First-principles data

Task: estimate the r2SCAN meta-GGA result for GdLuO3 (Pnma).
Answer: magnitude of the Lu quadrupole coupling constant 982 MHz and maximum lutetium nuclear quadrupole resonance (NQR) frequency 205 MHz

Q: What does r2SCAN meta-GGA give for NbTa14Ti (Cmmm)?
A: The magnitude of the Nb quadrupole coupling constant is 8.73 MHz and the maximum niobium nuclear quadrupole resonance (NQR) frequency is 1.37 MHz.

Q: What does r2SCAN+rVV10 give for La2Cu2I (P-6m2)?
A: The magnitude of the I quadrupole coupling constant is 136 MHz and the maximum iodine nuclear quadrupole resonance (NQR) frequency is 40.8 MHz.

Q: What does r2SCAN meta-GGA give for NbSbSc (Pnma)?
A: The magnitude of the Nb quadrupole coupling constant is 37.4 MHz, the maximum niobium nuclear quadrupole resonance (NQR) frequency is 6.13 MHz, the EFG tensor eigenvalue Vzz for Sb is 5.14 ×10²¹ V/m², the Sb-site field-gradient asymmetry parameter is 0.58, the magnitude of the Sb quadrupole coupling constant is 67.5 MHz and the maximum antimony nuclear quadrupole resonance (NQR) frequency is 19.1 MHz.

Q: What does r2SCAN+rVV10 give for C10H10N12NiO2 (P21/c)?
A: The magnitude of the O quadrupole coupling constant is 7.59 MHz and the maximum oxygen nuclear quadrupole resonance (NQR) frequency is 2.10 MHz.

Task: estimate the r2SCAN meta-GGA result for CrMn2SnN (P4/mmm).
Answer: magnitude of the Mn quadrupole coupling constant 49.1 MHz, maximum manganese nuclear quadrupole resonance (NQR) frequency 14.4 MHz, EFG tensor eigenvalue Vzz for Sn -0.81 ×10²¹ V/m², Sn-site field-gradient asymmetry parameter 0.00, EFG tensor eigenvalue Vzz for N -1.05 ×10²¹ V/m² and N-site field-gradient asymmetry parameter 0.00

Task: estimate the r2SCAN meta-GGA result for Mg2Ni3Zn (P63/mmc).
Answer: magnitude of the Ni quadrupole coupling constant 18.3 MHz, maximum nickel nuclear quadrupole resonance (NQR) frequency 9.20 MHz, EFG tensor eigenvalue Vzz for Zn -7.32 ×10²¹ V/m², Zn-site field-gradient asymmetry parameter 0.00, magnitude of the Zn quadrupole coupling constant 21.6 MHz and maximum zinc nuclear quadrupole resonance (NQR) frequency 6.48 MHz

Task: estimate the r2SCAN+rVV10 result for Ba4As3 (I-43d).
Answer: magnitude of the As quadrupole coupling constant 11.5 MHz and maximum arsenic nuclear quadrupole resonance (NQR) frequency 5.75 MHz